Computed values

crystal, system, functional, remark, result
step in which adsorbed CH2CCH and adsorbed O react to give adsorbed CHCCH and adsorbed OH on Mo(321), -, harmonic transition-state theory on RPBE//rev-vdW-DF2, -, "log10 of the forward rate constant in s⁻¹ (200 °C, per site at unit coverages) -2.8; log10 of the forward rate constant in s⁻¹ (300 °C, per site at unit coverages) -0.1; log10 of the forward rate constant in s⁻¹ (400 °C, per site at unit coverages) 1.8; log10 of the backward rate constant in s⁻¹ (300 °C, per site at unit coverages) 1.6"
elementary step *RuO(Me-amd) → *RuO + *Me-amd on Ru(10-15), "Me-amd: N,N'-dimethylacetamidinate", harmonic transition-state theory on optB88-vdW//rev-vdW-DF2, "the same calculation in rev-vdW-DF2 missed its lab check on barriers; the barrier may be too low, as DFT didn't follow the whole path", "log10 of the forward rate constant in s⁻¹ (200 °C) 5.2; log10 of the forward rate constant in s⁻¹ (300 °C) 6.6; log10 of the forward rate constant in s⁻¹ (400 °C) 7.6; log10 of the backward rate constant in s⁻¹ (300 °C, per site at unit coverages) 2.0"